{"formula": "hexagonal Al3ZnTa2", "sg": "No. 194", "xc": "r²SCAN", "density of states at the Fermi level with spin-orbit coupling [per eV per atom]": 0.32, "spin-orbit-corrected cohesive energy E_coh [eV/atom]": 4.86}